Computed values

PdCu47Ge6 (P1), (10-1) surface by r2SCAN -> surface energy 1.4 J/m2
Th2N (No. 164) by r2SCAN -> density 11.78 g/cm³, energy above competing phases 38 meV/atom, cohesive energy 6.67 eV/atom, states at Fermi level 0.73 per eV per atom